Calculated properties

## CrIr3 in P63/mmc
DFT-PBEsol results
atomic volume: 13.3 A^3/atom